DFT results

* Ba4Pd3Si2P3 [R3]: r2SCAN meta-GGA root-mean-square band velocity at EF 2.92 10⁵ m/s
* LuNiIrB [P3_212, #153]: r2SCAN meta-GGA root-mean-square band velocity at EF 2.42 10⁵ m/s
* MnPdGe [P-62m]: r2SCAN meta-GGA root-mean-square band velocity at EF 4.87 10⁵ m/s, majority-spin plasma frequency squared minus minority-spin plasma frequency squared 7.2 eV²
* Cu3Au-type Mn3Rh: r2SCAN meta-GGA root-mean-square band velocity at EF 4.70 10⁵ m/s, majority-spin plasma frequency squared minus minority-spin plasma frequency squared -7.1 eV²
* Zr3AsSe3 [P3m1, #156]: r2SCAN meta-GGA root-mean-square band velocity at EF 2.21 10⁵ m/s, anisotropy ratio of the plasma frequency (max/min) 7.36
* YAuSi [P63/mmc]: r2SCAN meta-GGA root-mean-square band velocity at EF 4.66 10⁵ m/s
* Ni4P11 [Cm, #8]: r2SCAN meta-GGA root-mean-square band velocity at EF 2.78 10⁵ m/s
* Ti4O5 [I4/m]: r2SCAN meta-GGA root-mean-square band velocity at EF 4.70 10⁵ m/s
* TiTa2Se6 [P-31m]: r2SCAN meta-GGA root-mean-square band velocity at EF 5.31 10⁵ m/s, average plasma frequency parallel to the layers calculated with r2SCAN 4.61 eV
* Sc5Rh4Cd7 [P4/mmm, #123]: r2SCAN meta-GGA root-mean-square band velocity at EF 5.56 10⁵ m/s, middle plasma frequency divided by the lowest 1.2
* KMnSe2 [I-4m2, #119]: r2SCAN meta-GGA root-mean-square band velocity at EF 3.83 10⁵ m/s, majority-spin plasma frequency squared minus minority-spin plasma frequency squared 5.8 eV²
* Ba5Ge3 [I4/mcm, #140]: r2SCAN meta-GGA root-mean-square band velocity at EF 2.86 10⁵ m/s, middle plasma frequency divided by the lowest 1.8
* MnPd2Te [Fm-3m]: r2SCAN meta-GGA root-mean-square band velocity at EF 4.40 10⁵ m/s, majority-spin plasma frequency squared minus minority-spin plasma frequency squared 0.0 eV²
* LuYB4 [P6/mmm]: r2SCAN meta-GGA root-mean-square band velocity at EF 6.81 10⁵ m/s
* YPt5Al2 [I4/mmm, #139]: r2SCAN meta-GGA root-mean-square band velocity at EF 7.35 10⁵ m/s
* CaCdZn4 [P-6m2, #187]: r2SCAN meta-GGA root-mean-square band velocity at EF 8.74 10⁵ m/s
* BaPaNi2P2 [P-3m1, #164]: r2SCAN meta-GGA root-mean-square band velocity at EF 2.00 10⁵ m/s
* Ti3InN [Pm-3m, #221]: r2SCAN meta-GGA root-mean-square band velocity at EF 1.28 10⁵ m/s
* AcPaPt2P2 [P-3m1, #164]: r2SCAN meta-GGA root-mean-square band velocity at EF 2.58 10⁵ m/s
* ZrTe3 [P21/m]: r2SCAN meta-GGA root-mean-square band velocity at EF 7.35 10⁵ m/s, average plasma frequency parallel to the layers calculated with r2SCAN 4.68 eV
* Sc3ZrIn2N2 [P3m1]: r2SCAN meta-GGA root-mean-square band velocity at EF 4.66 10⁵ m/s, middle plasma frequency divided by the lowest 3.8
* Nb4AlC3 [P63/mmc]: r2SCAN meta-GGA root-mean-square band velocity at EF 4.11 10⁵ m/s
* CaPaPt2P2 [P-3m1]: r2SCAN meta-GGA root-mean-square band velocity at EF 2.45 10⁵ m/s
* Li2AuGa [F-43m]: r2SCAN meta-GGA root-mean-square band velocity at EF 11.08 10⁵ m/s
* YNbCo2Ge2Si2 [Immm, #71]: r2SCAN meta-GGA root-mean-square band velocity at EF 3.01 10⁵ m/s, anisotropy ratio of the plasma frequency (max/min) 1.31
* Hf6SbTe [C2, #5]: r2SCAN meta-GGA root-mean-square band velocity at EF 2.18 10⁵ m/s
* TiMo2 [P-3m1]: r2SCAN meta-GGA root-mean-square band velocity at EF 4.45 10⁵ m/s